Computed values

Formula	Space group	System	Theory	Result
AuBrSe	P2_1/c	-	rev-vdW-DF2	density 6.99 g/cm³; energy above the lowest-energy combination of other phases 27 meV per atom
CRe3U	Pm-3m	(221) face	DFT (r2SCAN)	surface energy per unit area 2.89 J/m^2
VO2F	P1	-	DFT (r2SCAN)	theoretical bandgap 2.06 eV
H2NaPd3	P4/mmm	-	DFT (r2SCAN)	density 8.44 g/cm³; cohesive energy 3.17 eV/atom; electronic DOS g(EF) 0.26 per eV per atom